DFT results

Task: estimate the PBEsol ΔSCF on r2SCAN+rVV10 geometries result for a surface O atom (bonded to H and Zn, and to Zr of the adsorbate; donating an H bond to O; 0.5 Å above the adsorbate-free surface's top heavy atom) beside the adsorbed product of the step O-H* + Zr(NMe2)4 → O-Zr(NMe2)3* + HNMe2 on hydroxylated wurtzite ZnO(0001), with 5.6 bridging OH per nm² (coverage 0.92 per nm²) (remark: its lab check passed, but had no case like this; the slab has an unscreened polarization field; the slab's own field lowers the top's lines by roughly 0.2 eV against the substrate's; the product may have lower forms).
Answer: core-level O 1s binding energy (from the vacuum level of the adsorbate-free surface, calibrated to one measured line) 534.29 eV and core-level O 1s binding-energy shift (relative to the substrate's own line) 0.77 eV

Task: estimate the r2SCAN+rVV10 result for the reaction SiH3CH3(g) → SiH2CH3* + H* (dissociative adsorption) at the two atoms of the upper terrace's last dimer (bare Si and bare Si) on clean Si(001)-2×1 with rebonded SB steps (4.73 nm² cell) (remark: not checked against measurements; a structure isn't fully relaxed; the steps were kept buckled, though a level form with spins is lower in some methods).
Answer: adsorption energy before reaction (negative if bound) -0.41 eV

Task: estimate the r2SCAN meta-GGA result for an interstitial N2 molecule in amorphous In-Ga oxide (In:Ga = 1:1) (at a site beside a void where it rests at charge 0 as an N2 molecule, with N bonded to In at 2.50 Å, and N bonded to no metal, Fermi level at the conduction band minimum, against N2 gas) (remark: a learned potential made the glass; not checked against measurements; without dispersion; one site in one model).
Answer: formation energy (charge 0) 1.15 eV

Q: What does LAK on r2SCAN geometries give for a Zn atom (bonded to 5 O; 3.64 Å from the defect) at an O vacancy holding one H (charge -1; as H on metal; the missing O was bonded to 4 Zn; nearest metals Zn at 1.9 Å, Zn at 2.1 Å, Zn at 2.1 Å, Zn at 2.8 Å and Zn at 3.0 Å) in amorphous oxide with a metal composition of In:Ga:Zn = 1:1:4 (remark: such values missed their lab check; a learned potential made the glass; it may ionize in a larger cell; metals trap two of the electrons, and in HSE06 such forms are almost never as stable as charge +1)?
A: The quadrupole coupling C_Q of ⁶⁷Zn is -14.4 MHz.

Task: estimate the RPA@PBEsol//r2SCAN+rVV10 result for NH3/Ge(100)-(2×1)-Cl (one Cl bonded to each dimer atom) (undissociated, 0.78 molecules/nm²) (remark: not checked against measurements).
Answer: adsorption energy (negative if bound) -0.30 eV

Q: What does HSE06 (partly with r2SCAN force constants) + T-matrix and Boltzmann transport give for a vacant Zr lattice site in monoclinic ZrO2 (P2_1/c) (q = -4, defect density 1×10²⁰ cm⁻³, without phonon-carrier scattering, orientational average) (remark: the same calculation in r2SCAN missed its lab check on dopants that give free carriers; the defect's scattering is probably a little low; the change in the bonds probably reaches beyond the atoms calculated; the host's anharmonic force constants fit less well than usual; a lower structure may have been missed; this charge state may not be the stable one)?
A: The reduction of the lattice thermal conductivity at 300 K is 36 % and the added thermal resistivity at 300 K is 51 m K/kW.

Task: estimate the DFT (PBEsol) result for (Ba, F) co-doped rutile TiO2 with 1 Ba replacing Ti and 2 F replacing O in 8 formula units (most stable configuration found, fully relaxed cell, orthorhombic Imm2, parent rutile axes with a ≤ b) (remark: the same calculation in PBEsol on the r2SCAN+rVV10 structure missed its lab check; the rutile cell is partly reconstructed).
Answer: optical permittivity along a 5.33, optical permittivity along b 5.33 and optical permittivity along c 5.57

Task: estimate the PBE0-D3(BJ)//ωB97X-D3(BJ) result for the gas-phase dissociation Hdmpd → CH3C(CH)CH3 + CH3CCH2 (parent molecule: 2,4-dimethyl-1,3-pentadiene) (remark: not checked against measurements).
Answer: bond dissociation energy at 0 K 4.60 eV